Calculated properties

## Sr2RhSn8 [P4/mmm]
r²SCAN results
intensity reflection coefficient at 450 nm: 66 %
intensity reflection coefficient at 550 nm: 72 %
intensity reflection coefficient at 633 nm: 73 %
intensity reflection coefficient at 650 nm: 73 %

## CaPd4AlSn2 [R-3m]
r²SCAN results
intensity reflection coefficient at 450 nm: 41 %
intensity reflection coefficient at 550 nm: 54 %
intensity reflection coefficient at 633 nm: 66 %
intensity reflection coefficient at 650 nm: 66 %

## La2Ni3AgSn4 [P-4m2]
r²SCAN results
intensity reflection coefficient at 450 nm: 40 %
intensity reflection coefficient at 550 nm: 47 %
intensity reflection coefficient at 633 nm: 48 %
intensity reflection coefficient at 650 nm: 46 %

## La3FeBi [R3m]
r2SCAN+rVV10 results
intensity reflection coefficient at 450 nm: 49 %
intensity reflection coefficient at 550 nm: 48 %
intensity reflection coefficient at 633 nm: 47 %
intensity reflection coefficient at 650 nm: 46 %

## beta-MoB
r²SCAN results
intensity reflection coefficient at 450 nm: 52 %
intensity reflection coefficient at 550 nm: 56 %
intensity reflection coefficient at 633 nm: 63 %
intensity reflection coefficient at 650 nm: 65 %

## RhPd [P3m1]
r²SCAN results
intensity reflection coefficient at 450 nm: 74 %
intensity reflection coefficient at 550 nm: 75 %
intensity reflection coefficient at 633 nm: 78 %
intensity reflection coefficient at 650 nm: 78 %

## Zr5Ru4Ag [P4/mmm]
r²SCAN results
intensity reflection coefficient at 450 nm: 45 %
intensity reflection coefficient at 550 nm: 50 %
intensity reflection coefficient at 633 nm: 53 %
intensity reflection coefficient at 650 nm: 54 %

## Y2NiCu3Al4 [P-4m2]
r²SCAN results
intensity reflection coefficient at 450 nm: 42 %
intensity reflection coefficient at 550 nm: 48 %
intensity reflection coefficient at 633 nm: 65 %
intensity reflection coefficient at 650 nm: 68 %

## Li2CaSi [Pmmn]
r²SCAN results
intensity reflection coefficient at 450 nm: 46 %
intensity reflection coefficient at 550 nm: 49 %
intensity reflection coefficient at 633 nm: 47 %
intensity reflection coefficient at 650 nm: 48 %

## Zr9Mo4Ru [P63/mmc]
r²SCAN results
intensity reflection coefficient at 450 nm: 58 %
intensity reflection coefficient at 550 nm: 60 %
intensity reflection coefficient at 633 nm: 63 %
intensity reflection coefficient at 650 nm: 63 %

## Mg6RhAg [I4/mmm]
r²SCAN results
intensity reflection coefficient at 450 nm: 71 %
intensity reflection coefficient at 550 nm: 66 %
intensity reflection coefficient at 633 nm: 66 %
intensity reflection coefficient at 650 nm: 67 %

## PdGa6Ge2 [P-62m]
r²SCAN results
intensity reflection coefficient at 450 nm: 79 %
intensity reflection coefficient at 550 nm: 77 %
intensity reflection coefficient at 633 nm: 78 %
intensity reflection coefficient at 650 nm: 79 %

## Pt12AuSb3 [P4/mmm]
r²SCAN results
intensity reflection coefficient at 450 nm: 61 %
intensity reflection coefficient at 550 nm: 60 %
intensity reflection coefficient at 633 nm: 59 %
intensity reflection coefficient at 650 nm: 59 %

## HfCuAu4 [C2/m]
r²SCAN results
intensity reflection coefficient at 450 nm: 47 %
intensity reflection coefficient at 550 nm: 41 %
intensity reflection coefficient at 633 nm: 42 %
intensity reflection coefficient at 650 nm: 43 %

## ScTi2Nb [P4/mmm]
r²SCAN results
intensity reflection coefficient at 450 nm: 50 %
intensity reflection coefficient at 550 nm: 52 %
intensity reflection coefficient at 633 nm: 52 %
intensity reflection coefficient at 650 nm: 53 %

## Ti6SiC4 [Cmcm]
r²SCAN results
intensity reflection coefficient at 450 nm: 50 %
intensity reflection coefficient at 550 nm: 49 %
intensity reflection coefficient at 633 nm: 51 %
intensity reflection coefficient at 650 nm: 50 %